Calculated properties

With LDA (VWN), we obtain for Ga1 Pd2 Sc1 (110) (Fm-3m, #225) (20.0 Å film) (remark: doubtful: it includes the strain energy of another functional's geometry) a surface energy per unit area of 1.47 J m⁻². Calculations on Au2 Pd1 Sn6 (100) (C2/m, #12) (20.2 Å film) with r2SCAN meta-GGA yield a surface energy per unit area of 0.69 J m⁻². Calculations on Al4 As3 Ga1 P2 (100) (I-4m2, #119) (4.0 Å film) with r2SCAN meta-GGA yield a surface energy per unit area of 0.71 J m⁻². With vdW-DF3-opt2, we obtain for Pt1 Te5 (100) (P2/m, #10) (5.1 Å film) (remark: doubtful: it includes the strain energy of another functional's geometry) a surface energy per unit area of 0.43 J m⁻². With MACE-MPA-0 (machine-learned potential), we obtain for Pd8 Pt2 Sn1 (001) (C2/m, #12) (11.9 Å film) a surface energy per unit area of 1.80 J m⁻². Calculations on Cr1 Cs4 Te4 (110) (I-42m, #121) (10.6 Å film) with r2SCAN meta-GGA yield a surface energy per unit area of 0.21 J m⁻². Calculations on the (100) surface of InGaTe3 (C2) (12.8 Å film) with MACE-MPA-0 (machine-learned potential) yield a surface energy per unit area of 0.25 J m⁻². Calculations on As1 La1 N1 Zn1 (11-20) (R3m, #160) (7.9 Å film) with PET-OMat-S (machine-learned potential) yield a surface energy per unit area of 0.70 J m⁻².